Computed values

formula & method & remark & result & expt. \\
\hline
Zn0.3125Cd0.6875Te/MgTe on Zn0.375Cd0.625Te(001) & HSE06 + spin-orbit coupling & - & E$_{c}$(MgTe) - E$_{c}$(Zn$_{0.3125}$Cd$_{0.6875}$Te) 0.877 eV; E$_{v}$(Zn$_{0.3125}$Cd$_{0.6875}$Te) - E$_{v}$(MgTe) 0.740 eV; calculated energy gap of Zn$_{0.3125}$Cd$_{0.6875}$Te 1.40 eV; calculated energy gap of MgTe 3.02 eV & - \\
Si0.3125Ge0.5625Sn0.125/Si0.71875Ge0.28125 on Si0.75Ge0.25(001) & HSE06 + spin-orbit coupling & - & E$_{c}$(Si$_{0.71875}$Ge$_{0.28125}$) - E$_{c}$(Si$_{0.3125}$Ge$_{0.5625}$Sn$_{0.125}$) -0.103 eV; E$_{v}$(Si$_{0.3125}$Ge$_{0.5625}$Sn$_{0.125}$) - E$_{v}$(Si$_{0.71875}$Ge$_{0.28125}$) 0.684 eV; calculated energy gap of Si$_{0.3125}$Ge$_{0.5625}$Sn$_{0.125}$ 0.435 eV; calculated energy gap of Si$_{0.71875}$Ge$_{0.28125}$ 1.02 eV & - \\
In$_{x}$Ga$_{1-x}$As (x = 0.5)/In$_{0.9375}$Ga$_{0.0625}$As$_{0.3125}$P$_{0.6875}$ grown on InP(001) & HSE06 + spin-orbit coupling & - & E$_{c}$(In$_{0.9375}$Ga$_{0.0625}$As$_{0.3125}$P$_{0.6875}$) - E$_{c}$(In$_{0.5}$Ga$_{0.5}$As) 0.140 eV; E$_{v}$(In$_{0.5}$Ga$_{0.5}$As) - E$_{v}$(In$_{0.9375}$Ga$_{0.0625}$As$_{0.3125}$P$_{0.6875}$) 0.246 eV; calculated energy gap of In$_{0.5}$Ga$_{0.5}$As 0.652 eV; calculated energy gap of In$_{0.9375}$Ga$_{0.0625}$As$_{0.3125}$P$_{0.6875}$ 1.04 eV & - \\
CdSe/Zn$_{0.1875}$Cd$_{0.0625}$Mg$_{0.75}$Se grown on Zn$_{0.125}$Cd$_{0.875}$Se(001) & HSE06 + spin-orbit coupling & - & E$_{c}$(Zn$_{0.1875}$Cd$_{0.0625}$Mg$_{0.75}$Se) - E$_{c}$(CdSe) 1.02 eV; E$_{v}$(CdSe) - E$_{v}$(Zn$_{0.1875}$Cd$_{0.0625}$Mg$_{0.75}$Se) 0.503 eV; calculated energy gap of CdSe 1.37 eV; calculated energy gap of Zn$_{0.1875}$Cd$_{0.0625}$Mg$_{0.75}$Se 2.90 eV & - \\
Si$_{1-x}$Ge$_{x}$ (x = 0.875)/In$_{0.25}$Ga$_{0.75}$P$_{0.5}$Sb$_{0.5}$ grown on In$_{0.25}$Ga$_{0.75}$As(110) & HSE06 + spin-orbit coupling & this method failed a lab check: barrier for electrons & E$_{c}$(In$_{0.25}$Ga$_{0.75}$P$_{0.5}$Sb$_{0.5}$) - E$_{c}$(Si$_{0.125}$Ge$_{0.875}$) 0.466 eV & - \\
β-Al$_{0.25}$In$_{0.5}$Ga$_{1.25}$O$_{3}$/β-Al$_{x}$In$_{1-x}$GaO$_{3}$ (x = 0.5) grown on β-Ga$_{2}$O$_{3}$(010) & a dielectric-dependent hybrid + spin-orbit coupling & - & E$_{c}$(β-Al$_{0.5}$In$_{0.5}$GaO$_{3}$) - E$_{c}$(β-Al$_{0.25}$In$_{0.5}$Ga$_{1.25}$O$_{3}$) 0.172 eV; calculated energy gap of β-Al$_{0.25}$In$_{0.5}$Ga$_{1.25}$O$_{3}$ 4.58 eV; calculated energy gap of β-Al$_{0.5}$In$_{0.5}$GaO$_{3}$ 4.69 eV & - \\
AgNbO$_{3}$/NaSbO$_{3}$ grown on SrTiO$_{3}$(001) & a dielectric-dependent hybrid + spin-orbit coupling & this method failed a lab check: barrier for electrons & E$_{c}$(NaSbO$_{3}$) - E$_{c}$(AgNbO$_{3}$) -0.431 eV & - \\
GaN/Al0.25Ga0.75N on GaN(10−10) & HSE06 + spin-orbit coupling & - & E$_{c}$(Al$_{0.25}$Ga$_{0.75}$N) - E$_{c}$(GaN) 0.243 eV; calculated energy gap of GaN 3.22 eV; calculated energy gap of Al$_{0.25}$Ga$_{0.75}$N 3.62 eV & the interface of GaN with Al0.25Ga0.75N: conduction band offset = 0.36 eV (in size) \\